Computed values

formula; symmetry; system; theory; remark; result
α-Al2O3; R-3c; Si on Al's site next to a vacancy of Al, charge -1, spin 1/2, about C1 symmetry, nucleus: Al with 6 O at 1.91 to 1.93 Å, part of the defect, 3.75 Å from the atom with the most spin; hybrid DFT (HSE06); the isotropic part lacks core polarization; "isotropic ²⁷Al HFCC -0.36 MHz; ²⁷Al dipolar hyperfine coupling b (A∥ = a_iso + 2b) 0.35 MHz"
surface reaction HCN_ads → CN_ads + H_ads on single-crystal Ru(10-11); -; -; harmonic transition-state theory on rev-vdW-DF2; this method missed its lab check on barriers; "log10 of the forward rate constant in s⁻¹ at 200 °C 8.9; log10 of the forward rate constant in s⁻¹ at 300 °C 9.7; log10 of the forward rate constant in s⁻¹ at 400 °C 10.2; log10 of the reverse rate constant in s⁻¹ at 300 °C, per site at unit coverages 5.6; log10 of the reaction probability per incident gas molecule at 300 °C 0.0"